Simulation summary

According to r²SCAN, Ca2Fe3O8 (P-1) has a theoretical density of 4.02 g/cm3, a formation energy with respect to competing phases of -1 meV atom⁻¹ and a cohesive energy per atom of 5.22 eV/atom.
In the lab, LiNiO2 (R-3m) shows a density of 4.78 g/cm³. At the r2SCAN+U level, LiNiO2 (P21/c) shows a theoretical density of 4.84 g/cm3.
According to r2SCAN+D4, NO4SCl (P21/c, monoclinic) has a theoretical density of 2.20 g/cm3 and a formation energy with respect to competing phases of 35 meV atom⁻¹.
At the r2SCAN+U level, TiSc2NiO6 (R3, rhombohedral) shows a theoretical density of 4.47 g/cm3 and a formation energy with respect to competing phases of 24 meV atom⁻¹.